DFT (r2SCAN) predicts that the (011) surface of CaBiVO5 (Pbca) (ending in O over CaV) has a theoretical E_g(surface) of 2.05 eV. r²SCAN with HSE06 band edges gives Sb at the Sn position in CdCu4S8Sn2Zn (P-42m) (site 1d at 0.5 0.5 0) a zero-phonon energy for hole capture at a centre of charge 0 of 0.69 eV, a Franck-Condon shift d_FC for capture of a hole by a center of charge 0 of 0.16 eV, a mean energy of the phonons coupled to hole capture by a centre of charge 0 of 28 meV, a lower limit on the Huang–Rhys factor for hole capture by a center of charge 0 of 5.5, a ΔE_b (classical, nonradiative hole capture, q = 0) of 0.46 eV and an emission maximum assuming radiative hole capture by a center of charge 0 of 0.54 eV. hybrid DFT (HSE06) predicts that B diffusing interstitially in polar orthorhombic HfO2 (charge state -1) (remark: this method missed its lab check) has a migration energy along the [1 0 0] direction of 1.35 eV. PBE0 predicts that Al on Ge's site next to N on O's site in rutile GeO2 (P42/mnm) has an association energy (Al(Ge)[−] + N(O)[0] ⇌ (Al(Ge)–N(O))[−], energy cost of separating the pair) of -0.20 eV and an association energy (Al(Ge)[−] + N(O)[−] ⇌ (Al(Ge)–N(O))[2−], energy cost of separating the pair) of -1.00 eV. DFT (r2SCAN) predicts that the (001) surface of CaMg2Ag (Cmcm) (ending in Mg over CaAg) has a γ_surf of 0.86 J m⁻². hybrid DFT (HSE06) gives the (101) face of F4O5Sr3Ti2 (I4/mmm) (F-terminated, with Sr beneath, from the bulk band edges) an electron affinity (EA) of 2.94 eV. DD-RSH-CAM gives Nb at the Ti position in Bi2O7Ti2 (C2/m) a (+/0) CTL above the VBM of 3.85 eV, a (+/0) CTL below the CBM of 0.64 eV, a (2−/3−) CTL above the VBM of 4.29 eV and a (2−/3−) CTL below the CBM of 0.20 eV. DFT (r2SCAN) gives the (011) face of Au3La4Pt (Pmm2) (terminated by half a plane of Au, with La beneath) an electron work function of 2.83 eV. DD-RSH-CAM gives H in an interstitial position in Br3Li6N (Ibca) a (+/−) CTL above the VBM of 3.55 eV and a (+/−) CTL below the CBM of 1.39 eV. DFT (r2SCAN) gives the (101) face of infinite-layer CuO2Sr (terminated by half a plane of O, with SrCuO beneath) an outward relaxation of surface O atoms relative to the slab center of -0.34 angstrom. DFT (r2SCAN) gives the (11-20) face of CuGdO2 (R-3m) (CuGdO2-terminated, with CuGdO2 beneath) an atom-projected moment m of the Gd atoms closest to the surface of 6.79 μ_B. r²SCAN with HSE06 band edges gives a vacancy on the As sublattice in As3Ga4P (P-43m) a (3+/+) CTL above the VBM of 0.01 eV, a (3+/+) CTL below the CBM of 1.66 eV, a (+/−) CTL above the VBM of 0.70 eV, a (+/−) CTL below the CBM of 0.97 eV, a (−/2−) CTL above the VBM of 1.57 eV and a (−/2−) CTL below the CBM of 0.10 eV.